DFT results

rev-vdW-DF2 predicts that substitutional Ta on the W site with an adjacent H adatom in freestanding single-layer 2H-WS2 (remark: the same atoms are lower as another defect; not checked against measurements) has a binding energy (positive if they attract) (between neutral defects) of 1.52 eV. HSE06 ΔSCF on r²SCAN+rVV10 geometries gives an N atom (in H2MgN; bonded to 2 H and Mg) of the adsorbed product of the step O-Mg(C5H5)* + NH3 → O-Mg(NH2)* + CpH (earlier: MgCp2 binds at O-H and loses Cp as CpH) on α-cristobalite SiO2(101) surface with 4.9 single silanol groups per nm² (coverage 0.61 per nm²) (remark: not checked against measurements; the product may have lower forms) a core-level N 1s binding-energy shift (relative to N bonded to 3 H in gaseous NH3) of -3.15 eV. r²SCAN+rVV10 predicts that the reaction O-H* + Hf(NEtMe)4 → O-Hf(NEtMe)3* + HNEtMe (Hf(NEtMe)4 = tetrakis(ethylmethylamido)hafnium) at a full inhibitor layer of trimethoxy(propyl)silane (bound by Si(nPr)(OMe)3 + H* → SiC5H13O2* + CH4O; 2.5 per nm²), less one molecule per cell, on a-HfO2 (6.7 OH/nm²) (1.19 nm² cell) (remark: one patch of a glass that a learned potential made) has a Bader charge of the reacting O atom at the transition state of -1.32 e, a Bader charge of the reacting H atom at the transition state of 0.55 e, a Bader charge of the reacting Hf atom at the transition state of 2.50 e and a Bader charge of the reacting N atom at the transition state of -1.24 e. r²SCAN+rVV10 gives HfCl4 adsorbed on Ta(110) (clean surface) (1.23 nm² cell) a shortest distance from the molecule's Hf to the surface's Ta of 2.58 Å, a shortest distance from the molecule's Cl to the surface's Ta of 2.56 Å, an elongation of the molecule's most stretched Hf-Cl bond on adsorption of 13 % and a net Bader charge of the adsorbed molecule of -1.26 e. PBE0-D3(BJ)//ωB97X-D3(BJ) predicts that the gas-phase ion-pair formation e⁻ + MoCl5(SMe2) → MoCl4(SMe2)⁺ + Cl⁻ + e⁻ (remark: not checked against measurements) has a thermochemical threshold energy at 0 K of 6.36 eV. r²SCAN with semicore states predicts that an In atom (bonded to 5 O at 2.06 to 2.18 Å) in a-InGaZnO4 (low density, 5.53 g/cc) (defect-free, quenched sample 8) (remark: such values missed their lab check, which had only other elements; a learned potential made the glass) has a quadrupole coupling C_Q of ¹¹⁵In of -213 MHz. B2GP-PLYP-D3(BJ)//ωB97X-D3(BJ) predicts that the gas-phase dissociative electron attachment e⁻ + IrCp(thf) → Ir(thf) + Cp⁻ (thf: tetrahydrofuran) (remark: not checked against measurements; includes a large, rough spin-orbit shift; a ground state's spin is unsure) has a thermochemical threshold energy at 0 K of 1.89 eV. PBE0-D3(BJ) gives gaseous [BH2(NH2)]2 a B-H distance (centre to ligand) of 1.205 Å, a B-N distance (centre to ligand) of 1.597 Å, an intrinsic atomic orbital charge on the central B of -0.07 e, a Bader charge on the central B of 1.98 e and a distance between the two central atoms of 2.209 Å. HSE06 on r²SCAN geometries gives an O atom (bonded to 3 In at 2.02 to 2.27 Å) in amorphous indium-zinc oxide (1:1 In:Zn) (defect-free, quenched sample 2) (remark: such values missed their lab check; a learned potential made the glass) a quadrupole coupling C_Q of ¹⁷O of 6.36 MHz. r2SCAN predicts that an O atom (neighbours Zn at 1.92 Å (which has 3 O), Zn at 1.94 Å (4 O), Zn at 1.97 Å (4 O), Zn at 2.04 Å (5 O); 2.49 Å from the defect) at interstitial H (charge 0; as H on metal; nearest metals Zn at 1.8 Å, Zn at 1.8 Å, Zn at 2.6 Å, Zn at 2.7 Å and Zn at 3.1 Å) in amorphous gallium-zinc oxide (1:5 Ga:Zn) (remark: a learned potential made the glass; the structure isn't a minimum in HSE06; this form is never the stable one in HSE06) has a net s spin on the atom (in its PAW sphere) of 0.002 electrons and a net p spin on the atom (in its PAW sphere) of 0.132 electrons. ωB97M-V/SMD//B3LYP-D4 gives the aqueous oxidation of the Si-As bond of SiH2(OH)-AsH2 (a cluster model of arsenic-doped silicon) by peracetic acid (3 further explicit waters, etchant at 1 mol/L, multistep oxidation) (remark: this method missed its lab check) an electronic energy of the product complex relative to the separated reactants of -437.7 kJ/mol. LDA gives anatase TiO2 co-doped with 1 In and 1 Ta on Ti sites per 8 formula units (lowest arrangement found, stress-free, space group P-42m, the ideal anatase cell's axes a ≤ b, single domain at 0 K and fixed strain) (remark: the same calculation in r2SCAN+rVV10 missed its lab check; functionals disagree over twofold along one direction; functionals disagree on whether it's polar; its symmetry isn't settled) a mean static permittivity of 64.1, a static permittivity along a of 86.1, a static permittivity along b of 86.1 and a static permittivity along c of 20.2.